Calculated properties

We ran r²SCAN on Ta$_{2}$NaKO$_{6}$ in No. 146 and found that its energy of mixing ΔE$_{mix}$ (reference states: NaTaO$_{3}$ and KTaO$_{3}$, both in space group R-3) is 17.68 meV/atom.